Computed values

gaseous cyclopentadiene (CpH), C atom (bonded to 2 H and 2 C), isolated gas-phase molecule by CCSD(T) with a fixed core hole on r²SCAN+rVV10 geometries => C 1s XPS peak shift in binding energy, referenced to C with 4 bonded H neighbours in CH4 vapour 0.05 eV
(101) face of alpha-cristobalite SiO2 carrying 4.9 hydroxyls per square nanometre as single silanols, C atom (in C6H17HfN2O; bonded to 3 H and N; 3.1 Å above the adsorbate-free surface's top heavy atom) of the adsorbed product of the step O-Hf(NEtMe)3* + H2O → O-Hf(NEtMe)2(OH)* + HNEtMe (earlier: Hf(NEtMe)4 binds at O-H and loses NEtMe as HNEtMe), adsorbate coverage of 0.61 per nm² by HSE06 ΔSCF on r²SCAN+rVV10 geometries (remark: not checked against measurements; the product may have lower forms) => core-level C 1s binding-energy shift relative to C bonded to 3 H and N in gaseous Hf(NEtMe)4, a mean over 4 such atoms 0.28 eV
bare AlN(10-10), C atom (bonded to 3 H and C; one of 2 alike) of intact adsorbed iPrOH, coverage 1.08 per nm² by r²SCAN ΔSCF on r²SCAN+rVV10 geometries (remark: not checked against measurements; at best metastable, as a reacted form is lower) => core-level C 1s binding-energy shift relative to C bonded to 3 H and C in gaseous iPrOH, a mean over 2 such atoms -0.07 eV, initial-state part of the C 1s shift (relative to C bonded to 3 H and C in gaseous iPrOH, a mean over 2 such atoms) 1.23 eV, final-state (screening) part of the C 1s shift (relative to C bonded to 3 H and C in gaseous iPrOH, a mean over 2 such atoms) -1.30 eV
hydroxyl-covered monoclinic HfO2(-111) with OH densities of 2.3 nm⁻² (terminal) and 2.3 nm⁻² (bridging), C atom (bonded to 3 H and C) of intact adsorbed RuCpEt(CO)2, adsorbate coverage of 0.76 per nm² by r²SCAN ΔSCF on r²SCAN+rVV10 geometries (remark: not checked against measurements) => core-level C 1s binding-energy shift (relative to C bonded to 3 H and C in gaseous RuCpEt(CO)2) -0.42 eV, initial-state part of the C 1s shift (relative to C bonded to 3 H and C in gaseous RuCpEt(CO)2) 0.61 eV, final-state (screening) part of the C 1s shift (relative to C bonded to 3 H and C in gaseous RuCpEt(CO)2) -1.03 eV
hydroxylated anatase TiO2(001) slab with 4.7 terminally bound OH per nm² of surface, C atom (in C4H11O3Ti; bonded to 2 H, O and C; one of 2 alike) of the adsorbed product of the step O-Ti(OEt)3* + H2O → O-Ti(OH)(OEt)2* + EtOH (earlier: Ti(OEt)4 monomer binds at O-H and loses OEt as EtOH), adsorbate coverage of 0.78 per nm² by HSE06 ΔSCF on r²SCAN+rVV10 geometries (remark: not checked against measurements; the real surface's full reconstruction is left out; the product may have lower forms) => core-level C 1s binding-energy shift (relative to C bonded to 2 H, O and C in gaseous Ti(OEt)4) -0.29 eV
diamond-cubic germanium, Bi(Ge)–C(Ge) complex, at the measured lattice, charge -1, atom: C with 3 Ge at 1.98 to 2.00 Å, part of the defect by HSE06 ΔSCF on r²SCAN geometries (remark: such values missed their lab check; one k-point can split like atoms by about 0.3 eV) => C 1s XPS chemical shift vs. C on the Ge site (q = 0) -1.72 eV
Si0.5Ge0.5(100) slab with one Si-bound OH and one Ge-bound H per dimer, alternating between the two sides of the row, C atom (in C2H5; bonded to 2 H and C, and to Si of the surface) of reacted ZnEt2 (split into C2H5Zn (on Ge and O) and C2H5 (on Si)), adsorbate coverage of 0.82 per nm² by r²SCAN ΔSCF on r²SCAN+rVV10 geometries (remark: not checked against measurements; one random arrangement of the alloy; other products may be lower) => C 1s CLS relative to C bonded to 2 H, C and Zn in gas-phase DEZ -1.03 eV, C 1s core-level binding energy shift, initial-state term, relative to C bonded to 2 H, C and Zn in diethylzinc vapor 0.68 eV, final-state (screening) part of the C 1s shift (relative to C bonded to 2 H, C and Zn in gaseous ZnEt2) -1.71 eV
bare Mo(110), C atom (bonded to 3 H and C; one of 6 alike) of intact adsorbed Mo(NtBu)2(NMe2)2, coverage 0.65 per nm² by PBEsol ΔSCF on r²SCAN+rVV10 geometries (remark: not checked against measurements; at best metastable, as a reacted form is lower) => core-level C 1s binding-energy shift (relative to C bonded to 3 H and C in gaseous Mo(NtBu)2(NMe2)2, after adding the adsorbate-free surface's work function) -0.54 eV
Ru(0001)-p(2×2)-O (θ = 1/4, hcp sites), C atom (bonded to 2 H and 2 C; one of 2 alike) of intact adsorbed (benzene)(1,3-cyclohexadiene)ruthenium, adsorbate coverage of 0.99 per nm² by RPBE ΔSCF on r²SCAN+rVV10 geometries (remark: not checked against measurements; partly dissociated, with a bond stretched by over 18%; at best metastable, as a reacted form is lower) => core-level C 1s binding-energy shift (relative to C bonded to 2 H and 2 C in gaseous Ru(C6H6)(chd), after adding the adsorbate-free surface's work function) -0.07 eV
bare Ir(111) surface, C atom (bonded to 3 H and C; C-C 1.51 Å; one of 2 alike) of intact adsorbed Ir(acac)3, adsorbate coverage of 0.63 per nm² by PBEsol ΔSCF on r²SCAN+rVV10 geometries (remark: not checked against measurements) => core-level C 1s binding-energy shift (relative to C bonded to 3 H and C in gaseous Ir(acac)3, after adding the adsorbate-free surface's work function) -0.61 eV
bare (10-10) face of GaN, C atom (bonded to F and 2 C, and to Ga of the surface; one of 2 alike) of intact adsorbed hexafluorobutadiene, adsorbate coverage of 1.01 per nm² by PBEsol ΔSCF on r²SCAN+rVV10 geometries (remark: not checked against measurements) => ΔBE(C 1s) vs. gas-phase C4F6 C bonded to 2 C and F -3.00 eV
(111)-oriented bixbyite In2O3 with a bare surface, C atom (bonded to 3 H and Si; C-Si 1.88 Å; one of 2 alike) of intact adsorbed SiMe3(NMe2), adsorbate coverage of 0.56 per nm² by r²SCAN ΔSCF on r²SCAN+rVV10 geometries (remark: not checked against measurements) => XPS chemical shift of C 1s with respect to C bonded to 3 H and one Si in gaseous (dimethylamino)trimethylsilane 0.20 eV, C 1s XPS binding energy shift due to initial-state effects, relative to C attached to 3 H and Si in N-(trimethylsilyl)dimethylamine (TMSDMA) vapor 1.08 eV, relaxation contribution to the C 1s XPS chemical shift (referenced to C with 3 H and one Si as bonded neighbors in TMSDMA vapor) -0.88 eV
hydroxylated (0001) surface of α-Al2O3 with a bridging OH density of 15.3 nm⁻², C atom (in a molecule with no bond to the surface; bonded to 2 H, N and C) of intact adsorbed (3-aminopropyl)triethoxysilane, adsorbate coverage of 0.73 per nm² by HSE06 ΔSCF on r²SCAN+rVV10 geometries (remark: not checked against measurements) => core-level C 1s binding-energy shift (relative to C bonded to 2 H, N and C in gaseous APTES) -0.26 eV
H-terminated Si(100)-(2×1) (one H per dimer atom), C atom (in C4H9O; bonded to 2 H and 2 C; one of 2 alike) of reacted butanal (turned into C4H9O (with H from the slab, on Si)), adsorbate coverage of 0.85 per nm² by PBEsol ΔSCF on r²SCAN+rVV10 geometries (remark: not checked against measurements; other products may be lower) => core-level C 1s binding-energy shift (relative to C bonded to 2 H and 2 C in gaseous butanal, a mean over 2 such atoms) -1.83 eV
bare Cu(111), C atom (bonded to 3 F and C; one of 2 alike) of intact adsorbed hexafluoroacetylacetone (enol), coverage 1.14 per nm² by r²SCAN ΔSCF on r²SCAN+rVV10 geometries (remark: not checked against measurements) => core-level C 1s binding-energy shift (relative to C bonded to 3 F and C in gaseous Hhfac, a mean over 2 such atoms, after adding the adsorbate-free surface's work function) -2.83 eV, initial-state part of the C 1s shift (relative to C bonded to 3 F and C in gaseous Hhfac, a mean over 2 such atoms, after adding the adsorbate-free surface's work function) -0.50 eV, final-state (screening) part of the C 1s shift (relative to C bonded to 3 F and C in gaseous Hhfac, a mean over 2 such atoms, after adding the adsorbate-free surface's work function) -2.33 eV
bare (110) face of RuAl, C atom (bonded to H and 2 C, and to Ru of the surface; one of 4 alike) of intact adsorbed phenol, adsorbate coverage of 1.00 per nm² by RPBE ΔSCF on r²SCAN+rVV10 geometries (remark: not checked against measurements) => core-level C 1s binding-energy shift (relative to C bonded to H and 2 C in gaseous phenol, a weighted mean over 5 such atoms, after adding the adsorbate-free surface's work function) -1.29 eV
bare cubic TaN(100), distorted, C atom (in C12H30N4W; bonded to 3 H and C; one of 6 alike) of reacted W(NtBu)2(NMe2)2 (split into C10H24N3W (on N and Ta) and C2H6N (on Ta)), coverage 0.65 per nm² by RPBE ΔSCF on r²SCAN+rVV10 geometries (remark: not checked against measurements; the thin slab distorts; the surface is metastable, as it has a lower form; the slab is probably too thin, so it may be 0.4 eV off; other products may be lower; the hole is probably overscreened in this small cell) => core-level C 1s binding-energy shift (relative to C bonded to 3 H and C in gaseous W(NtBu)2(NMe2)2, after adding the adsorbate-free surface's work function) -1.20 eV
bare W(110), C atom (bonded to 3 H and Al, and to W of the surface; one of 3 alike) of intact adsorbed AlMe3, coverage 0.88 per nm² by RPBE ΔSCF on r²SCAN+rVV10 geometries (remark: not checked against measurements; at best metastable, as a reacted form is lower) => C 1s CLS (reference: C bonded to 3 H and Al in TMAl gas, WF of the adsorbate-free surface added) -1.32 eV
bare Co(0001) surface, C atom (bonded to 3 H and C) of intact adsorbed BuNH2, adsorbate coverage of 1.19 per nm² by PBEsol ΔSCF on r²SCAN+rVV10 geometries (remark: not checked against measurements; the hole is probably overscreened in this small cell) => core-level C 1s binding-energy shift (relative to C bonded to 3 H and C in gaseous BuNH2, after adding the adsorbate-free surface's work function) -0.77 eV
a-Si2N2O carrying 1.7 NH2, 3.4 OH and 3.4 NH groups per square nanometre, C atom (bonded to 3 H and N; one of 8 alike) of intact adsorbed Hf(NMe2)4, adsorbate coverage of 0.85 per nm² by r²SCAN ΔSCF on r²SCAN+rVV10 geometries (remark: not checked against measurements; one small patch, and a learned potential made the glass; the surface is metastable, as it has a lower form) => core-level shift of C 1s, referenced to C bonded to 3 H and N in isolated Hf(NMe2)4, mean of 8 such atoms -0.40 eV, initial-state effect on the C 1s CLBE shift, referenced to C bonded to 3 H and N in Hf(NMe2)4 vapor, mean over 8 such atoms 0.37 eV, ΔE_FS for C 1s relative to C bonded to 3 H and N in gaseous Hf(NMe2)4, mean of 8 such atoms -0.77 eV
bare Pd(111) surface, C atom (in C2H5Ga; bonded to 2 H, C and Ga) of reacted GaEt3 (split into C2H5Ga (on Pd) and 2 × C2H5 (on Pd)), adsorbate coverage of 0.95 per nm² by RPBE ΔSCF on r²SCAN+rVV10 geometries (remark: not checked against measurements; other products may be lower) => core-level C 1s binding-energy shift (relative to C bonded to 2 H, C and Ga in gaseous GaEt3, after adding the adsorbate-free surface's work function) -0.54 eV
bare C54-TiSi2(001), C atom (in C6MoO5; bonded to O and Mo; C-O 1.18 Å, C-Mo 2.02 Å) of reacted Mo(CO)6 (split into C6MoO5 (on Si and Ti) and O (on Si and Ti)), coverage 0.64 per nm² by r²SCAN ΔSCF on r²SCAN+rVV10 geometries (remark: not checked against measurements; the thin slab distorts; the surface is metastable, as it has a lower form; other products may be lower) => C 1s core-level shift (work function of the adsorbate-free surface added) with respect to C bound to O and Mo in gaseous molybdenum hexacarbonyl -3.34 eV, initial-state part of the C 1s shift (relative to C bonded to O and Mo in gaseous hexacarbonylmolybdenum, after adding the adsorbate-free surface's work function) -0.28 eV, final-state (screening) part of the C 1s shift (relative to C bonded to O and Mo in gaseous hexacarbonylmolybdenum, after adding the adsorbate-free surface's work function) -3.06 eV
clean NiSi(010) surface (indexed in Pnma with b as the shortest axis), C atom (bonded to 3 H and C; one of 4 alike) of intact adsorbed Zr(NEtMe)4, adsorbate coverage of 0.44 per nm² by r²SCAN ΔSCF on r²SCAN+rVV10 geometries (remark: not checked against measurements; the thin slab distorts; the surface is metastable, as it has a lower form; partly dissociated, with a bond stretched by over 18%) => core-level C 1s binding-energy shift (relative to C bonded to 3 H and C in gaseous Zr(NEtMe)4, after adding the adsorbate-free surface's work function) -0.73 eV, initial-state part of the C 1s shift (relative to C bonded to 3 H and C in gaseous Zr(NEtMe)4, after adding the adsorbate-free surface's work function) 1.30 eV, final-state (screening) part of the C 1s shift (relative to C bonded to 3 H and C in gaseous Zr(NEtMe)4, after adding the adsorbate-free surface's work function) -2.03 eV
clean β-Si3N4(0001) slab, C atom (bonded to 2 H, N and C; C-N 1.46 Å, C-C 1.53 Å; one of 3 alike) of intact adsorbed Hf(NEtMe)4, adsorbate coverage of 0.67 per nm² by r²SCAN ΔSCF on r²SCAN+rVV10 geometries (remark: not checked against measurements; the surface is metastable, as it has a lower form; partly dissociated, with a bond stretched by over 18%) => XPS chemical shift of C 1s vs. C bonded to 2 H, N and C in Hf(NEtMe)4(g) 0.43 eV, ΔE_IS(C 1s) relative to C bonded to 2 H, N and C in gaseous Hf(NEtMe)4 1.43 eV, ΔBE_FS of C 1s relative to C bonded to 2 H, N and C in gaseous Hf(NEtMe)4 -1.00 eV
nitrided SiO2 on the polar faces of 4H-SiC, C atom (bonded to 4 Si at 1.87 to 1.90 Å; 2.4 Å from the defect's centre; 3.3 Å into the 4H-SiC from the interface at the C face (000-1) of 4H-SiC) at interstitial H (charge 0; spin moment 1 μB; 2.1 Å into the 4H-SiC from the interface at the C face (000-1) of 4H-SiC) in a stack by r²SCAN ΔSCF on HSE06 geometries (remark: atoms' shifts narrowly missed their lab check; one small model of the interface; the mean of any spin-split line) => C 1s core-level shift relative to the same atom in the defect-free structure -0.21 eV
4H-SiC (P63mc), Ti on Si's site next to interstitial H, 4H polytype, charge -1, on the Si site with 4 C at 1.88 to 1.89 Å, atom: C with 3 Si at 1.84 to 1.86 Å and 1 Ti at 2.02 Å, 2.0 Å from the defect by PBEsol ΔSCF on r²SCAN geometries (remark: such values missed their lab check) => C 1s BE shift referenced to the same crystallographic site in the pristine host -0.99 eV, C 1s BE shift referenced to the mean over C sites in the pristine host -1.01 eV
C (Fd-3m), Be on C's site next to Be on C's site, charge -2, atom: C with 3 C at 1.51 to 1.53 Å and 1 Be at 1.60 Å, 1.6 Å from the defect by r²SCAN ΔSCF (remark: such values missed their lab check; one k-point can split like atoms by about 0.3 eV) => C 1s core-level shift (CLS) referenced to the ideal bulk crystal -3.69 eV, C 1s BE shift due to initial-state effects, relative to the perfect lattice -3.76 eV, ΔE_B(C 1s) due to final-state effects (vs. the pristine host) 0.07 eV
beta-gallia, C(O)–Li(Ga) complex, charge +2, on the O site with 3 Ga at 1.84 to 1.94 Å, the O site with 4 Ga at 1.87 to 2.07 Å and the Ga site with 6 O at 1.94 to 2.08 Å, atom: C with 2 O at 1.29 to 1.30 Å, 1 Ga at 2.12 Å and 1 Li at 2.39 Å, part of the defect by r²SCAN ΔSCF (remark: such values missed their lab check; less sure, as charge may have moved towards the hole) => C 1s core-level binding energy shift relative to interstitial C in charge state +4 -3.12 eV, core-hole screening contribution to the C 1s binding-energy shift with respect to the carbon interstitial with charge +4 -0.35 eV
pristine CoSi2(111) terminated by a complete Si–Co–Si triple layer, C atom (bonded to 3 H and N; one of 4 alike) of intact adsorbed Zr(NEtMe)4, adsorbate coverage of 0.91 per nm² by PBEsol ΔSCF on r²SCAN+rVV10 geometries (remark: not checked against measurements) => core-level C 1s binding-energy shift (relative to C bonded to 3 H and N in gaseous Zr(NEtMe)4, a mean over 4 such atoms, after adding the adsorbate-free surface's work function) -0.16 eV
hydroxylated hexagonal La2O3(0001) (10.0 OH/nm²), C atom (bonded to 3 H and C) of intact adsorbed acetic acid, adsorbate coverage of 0.83 per nm² by PBEsol ΔSCF on r²SCAN+rVV10 geometries (remark: not checked against measurements; one of several forms of this termination; the surface is metastable, as it has a lower form; at best metastable, as a reacted form is lower; a bond of the surface opens; a little less sure, as it converged slowly) => BE(C 1s) − BE(C 1s, C bonded to 3 H and C in AcOH gas) -2.64 eV
bare m-ZrO2(-111) surface, C atom (bonded to 3 H and C; 2.1 Å above the adsorbate-free surface's top heavy atom; one of 2 alike) of intact adsorbed GaEt3, adsorbate coverage of 0.75 per nm² by r²SCAN ΔSCF on r²SCAN+rVV10 geometries (remark: not checked against measurements) => C 1s BE shift from TEGa vapor (reference atom: C bonded to 3 H and C) -1.15 eV, initial-state part of the C 1s shift (relative to C bonded to 3 H and C in gaseous GaEt3) 0.07 eV, final-state (screening) part of the C 1s shift relative to C bonded to 3 H and C in gaseous GaEt3 -1.22 eV
bare Rh(111) surface, C atom (bonded to O and Co, and to Rh of the surface; one of 3 alike) of intact adsorbed Co(CO)3(NO), adsorbate coverage of 1.01 per nm² by PBEsol ΔSCF on r²SCAN+rVV10 geometries (remark: not checked against measurements; at best metastable, as a reacted form is lower) => C 1s BE shift (adsorbate-free surface WF added, ref. C bound to O and Co in Co(CO)3(NO) gas) -2.68 eV